Simulation summary

Crystal & Space group & Method & Result \\
\hline
CrFe$_2$GaN & C2/m & DFT-r2SCAN & mean Bader basin volume (Cr) 10.6 Å³; mean Bader basin volume (Fe) 11.2 Å³; mean Bader basin volume (Ga) 16.2 Å³; mean Bader basin volume (N) 8.9 Å³ \\
LaPd$_2$Pt & P4/mmm & DFT-r2SCAN & mean Bader basin volume (La) 17.6 Å³; mean Bader basin volume (Pd) 17.9 Å³; mean Bader basin volume (Pt) 21.1 Å³ \\
Sr2YbSbBr3 & P4/mmm & r2SCAN+rVV10 & mean Bader basin volume (Sr) 19.8 Å³; mean Bader basin volume (Yb) 19.8 Å³; mean Bader basin volume (Sb) 52.3 Å³; mean Bader basin volume (Br) 43.5 Å³ \\
Ba$_3$NpF$_{10}$ & Cmcm & r2SCAN+U & mean Bader basin volume (Ba) 23.8 Å³; mean Bader basin volume (Np) 15.1 Å³; mean Bader basin volume (F) 14.7 Å³ \\
Y$_2$MgAl$_2$ & P4/mbm & DFT-r2SCAN & mean Bader basin volume (Y) 18.9 Å³; mean Bader basin volume (Mg) 12.4 Å³; mean Bader basin volume (Al) 36.2 Å³ \\
CsRbGa$_2$As$_2$O$_7$ & Imm2 & DFT-r2SCAN & mean Bader basin volume (Cs) 37.2 Å³; mean Bader basin volume (Rb) 29.3 Å³; mean Bader basin volume (Ga) 9.3 Å³; mean Bader basin volume (As) 20.4 Å³; mean Bader basin volume (O) 17.3 Å³ \\
Ba$_5$Si$_2$N$_6$ & C2/m & DFT-r2SCAN & mean Bader basin volume (Ba) 25.4 Å³; mean Bader basin volume (Si) 3.8 Å³; mean Bader basin volume (N) 18.8 Å³ \\
C$_8$H$_{12}$CuN$_6$O$_6$S$_2$ & P2$_1$/c & r2SCAN+rVV10 & mean Bader basin volume (Cu) 11.2 Å³; mean Bader basin volume (C) 9.1 Å³; mean Bader basin volume (O) 15.5 Å³; mean Bader basin volume (N) 10.4 Å³; mean Bader basin volume (H) 6.4 Å³; mean Bader basin volume (S) 25.2 Å³ \\
ordered NiGe$_{0.75}$Si$_{0.25}$ & Pm & DFT-r2SCAN & mean Bader basin volume (Ni) 11.9 Å³; mean Bader basin volume (Ge) 14.4 Å³; mean Bader basin volume (Si) 12.6 Å³ \\
BaNi$_2$(AsO$_4$)$_2$ & R$\bar{3}$ & r2SCAN+U & mean Bader basin volume (Ba) 24.9 Å³; mean Bader basin volume (Ni) 8.4 Å³; mean Bader basin volume (As) 7.7 Å³; mean Bader basin volume (O) 13.9 Å³ \\
MoNi$_5$Zn$_4$ & P4/mmm & DFT-r2SCAN & mean Bader basin volume (Mo) 13.8 Å³; mean Bader basin volume (Ni) 12.0 Å³; mean Bader basin volume (Zn) 11.1 Å³ \\
SrLa$_2$Ge$_6$ & P6/mmm & DFT-r2SCAN & mean Bader basin volume (Sr) 19.4 Å³; mean Bader basin volume (La) 23.9 Å³; mean Bader basin volume (Ge) 25.6 Å³ \\
SrHf$_4$(AsO$_4$)$_6$ & R$\bar{3}$ & DFT-r2SCAN & mean Bader basin volume (Sr) 19.4 Å³; mean Bader basin volume (Hf) 10.0 Å³; mean Bader basin volume (As) 7.6 Å³; mean Bader basin volume (O) 17.2 Å³ \\
C11H14ClNO3S & P-1 & r2SCAN+rVV10 & mean Bader basin volume (C) 9.6 Å³; mean Bader basin volume (H) 6.3 Å³; mean Bader basin volume (O) 18.2 Å³; mean Bader basin volume (N) 13.4 Å³; mean Bader basin volume (S) 5.6 Å³; mean Bader basin volume (Cl) 29.9 Å³ \\
CaLa$_2$MgN & P4/mmm & r2SCAN+rVV10 & mean Bader basin volume (Ca) 16.1 Å³; mean Bader basin volume (La) 29.7 Å³; mean Bader basin volume (Mg) 40.5 Å³; mean Bader basin volume (N) 17.5 Å³ \\
Ba$_2$Fe$_2$O$_5$ & P4/mmm & r2SCAN+U & mean Bader basin volume (Ba) 22.0 Å³; mean Bader basin volume (Fe) 9.3 Å³; mean Bader basin volume (O) 13.3 Å³ \\
CsNdP$_4$O$_{12}$ & P2$_1$ & DFT-r2SCAN & mean Bader basin volume (Cs) 37.7 Å³; mean Bader basin volume (Nd) 16.1 Å³; mean Bader basin volume (P) 2.9 Å³; mean Bader basin volume (O) 16.9 Å³ \\
TlCaRhF$_6$ & Imma & DFT-r2SCAN & mean Bader basin volume (Tl) 36.2 Å³; mean Bader basin volume (Ca) 11.6 Å³; mean Bader basin volume (Rh) 12.1 Å³; mean Bader basin volume (F) 15.9 Å³ \\
ordered Mg$_{0.125}$Zn$_{0.875}$ & Fm$\bar{3}$m & DFT-r2SCAN & mean Bader basin volume (Mg) 5.7 Å³; mean Bader basin volume (Zn) 16.4 Å³ \\
MgPd$_8$Te$_2$ & P$\bar{1}$ & DFT-r2SCAN & mean Bader basin volume (Mg) 6.0 Å³; mean Bader basin volume (Pd) 17.9 Å³; mean Bader basin volume (Te) 18.6 Å³ \\
PdAgAuAl & P4mm & DFT-r2SCAN & mean Bader basin volume (Pd) 19.7 Å³; mean Bader basin volume (Ag) 16.6 Å³; mean Bader basin volume (Au) 21.5 Å³; mean Bader basin volume (Al) 5.7 Å³ \\
CoGaSn & I4/mmm & DFT-r2SCAN & mean Bader basin volume (Co) 13.7 Å³; mean Bader basin volume (Ga) 13.5 Å³; mean Bader basin volume (Sn) 20.9 Å³ \\
Mg$_7$Ag$_2$ & P$\bar{3}$m1 & DFT-r2SCAN & mean Bader basin volume (Mg) 11.6 Å³; mean Bader basin volume (Ag) 44.7 Å³ \\
half-Heusler MgCuSb & F-43m & DFT-r2SCAN & mean Bader basin volume (Mg) 6.4 Å³; mean Bader basin volume (Cu) 18.8 Å³; mean Bader basin volume (Sb) 34.0 Å³ \\